First-principles data

At the HSE06 level, Ag3SbS4 in Pmn2_1, #31 shows a magnetic moment of 0.00 μB/atom. At the r2SCAN level, HfVIr(001) in Cmcm, #63 shows a surface energy of 2.72 J/m2. At the r2SCAN level, TiFeNi6 in P4/mmm shows an elongation of the equilibrium shape of 1, a flatness of the equilibrium shape of 1, a mean surface energy of the equilibrium shape of 2.46 J/m², a formation energy of a 5 nm particle of -0.043 eV per atom and a sphericity of the equilibrium shape of 0.94. At the r²SCAN+rVV10 level, BaIn2Sb4 in Pnma, #62 shows a density of 6.22 g/cm³, an energy above competing phases of 1 meV/atom and a cohesive energy of 3.17 eV/atom. When BaIn2Sb4 (Pnma) is measured, the density is 6.327 g/cm³ (orthorhombic, calculated from lattice parameters). At the r²SCAN, against HSE06's band edges level, the N interstitial in GaAlAsP in R3m, #160 shows a defect's acceptor level, above the valence-band top of 1.50 eV and a defect's deepest level, from the nearer band edge of 0.60 eV. According to r²SCAN+rVV10, a neutral Sb vacancy defect in Sb2TeSe2 in R-3m, #166 (Sb-rich growth conditions) has a formation energy of 0.98 eV. According to r²SCAN+rVV10, BaErAuTe3 in Cmcm, #63 has a volume of 31.2 Å³/atom. At the r2SCAN level, Pd5Sn2(130) in Ibam, #72 shows a surface energy of 1.20 J/m2. According to r²SCAN+rVV10, Mg2Al2Se4S in P3m1 has a magnetic moment of 0.00 μB/atom. According to r²SCAN+rVV10, YIrCu(112) in Pnma, #62 has a surface energy of 1.77 J/m2. At the r2SCAN level, PdZr15O32(131) in P1, #1 shows a surface energy of 1.31 J/m2. According to r2SCAN, PdCu5Ga2(101) in Pbam, #55 has a surface energy of 1.47 J/m2. At the r²SCAN+U level, Li4Ni3Ti3Sb2O16 in P1 shows a magnetic moment of 0.00 μB/atom. According to r2SCAN, Ta2NbPt3(100) in Pmma, #51 (remark: on the NbPt side of (100), O next to Nb, H to Pt) has an energy of H2O's fragments side by side in r2SCAN of -2.10 eV. At the HSEsol level, SrMg11Zn12Se24 in Pm shows a theoretical band gap with spin-orbit coupling of 2.70 eV, a density of 4.29 g/cm³ and an energy above competing phases of 51 meV/atom. At the HSE06 level, InAlSe2 in I4/mcm, #140 shows a theoretical band gap of 0.20 eV.